compound  space group  theory  remark  mean distance between the Cl site and its first-shell neighbors [angstrom]
AuAgCl₆  P312  r²SCAN  doubtful  2.379
Cs2OsO2Cl4  C2/m  r²SCAN  -  2.404
CsCl₂  C2/m  r²SCAN  -  2.462